PBE+D3(BJ) predicts that a neutral S-on-Mo antisite defect (site 1 of 2) in trigonal MoS$_{3}$TeW in P3m1 (36-atom host supercell) has a computed HOMO-LUMO gap of 0.000 eV.

PBE predicts that the orthorhombic CoGeNiSi(010) surface in Pmn2$_{1}$ (d$_{slab}$ = 15.8 Å) has a density of electronic states g(E) within roughly 0.2 eV on either side of the Fermi level of 0.562 states/eV per atom.

rSCAN predicts that the tetragonal Cu$_{5}$Ni(110) surface in P4/mmm (d$_{slab}$ = 5.3 Å) (remark: doubtful: it includes the strain energy of another functional's geometry) has a specific surface energy of 1.86 J/m².

As measured, Si0.5Ge0.5 (alloy, amorphous) has an optical gap of 1.43 eV (film, hydrogenated a-Si,Ge:H, about 50 at.% Ge, magnetron sputtered, Tauc plot). vdW-DF-C09 gives orthorhombic GeSi in Imm2 a computed E$_{gap}$ of 0.46 eV.